Calculated properties

Si dangling bond backed by two O and one Si near the SiO2/Si(110) interface, 1.4 Å into the amorphous SiO2 from interface 1, total charge 0, reaction: Si-H + HCl → Si-Cl + H2 by HSE06 hybrid DFT (remark: one path at one site in one model; not checked against measurements) -> energy barrier from the initial state to the transition state 1.34 eV
V_O near the SiO2/Si0.75Ge0.25(001) interface, Si0.75Ge0.25 strained to Si, 5.7 Å into the amorphous SiO2 from interface 1, total charge +1, reaction: Si-H-Si → Si-Si + H on a nearby anion by r2SCAN meta-GGA (remark: one path at one site in one model; not checked against measurements) -> energy barrier from the initial state to the transition state 2.46 eV
near-interface O vacancy in polar-face SiO2/4H-SiC interface model 4, 3.3 Å into the amorphous SiO2 from interface 1, the Si face, (0001), of 4H-SiC against SiO2, total charge 0, reaction: Si-Si + a free H atom → Si• + H-Si, or a bridge of H by r²SCAN+rVV10 (remark: one path at one site in one model; may include a change elsewhere in the stack; a doubtful saddle; no saddle lies above both ends; not checked against measurements) -> energy barrier from the initial state to the transition state 0.00 eV, reverse barrier 2.16 eV
a Si dangling bond (backed by three Si) near the interface of HfSiO4 on Si(001), 0.6 Å into the Si from interface 1, the upper (001) face of Si against HfSiO4, total charge 0, reaction: among the atoms of Si• + HCl, a step that breaks Cl-H and forms Si-H by HSE06 hybrid DFT (remark: one path at one site in one model; a more direct path may be much lower; not checked against measurements) -> energy barrier from the initial state to the transition state 0.17 eV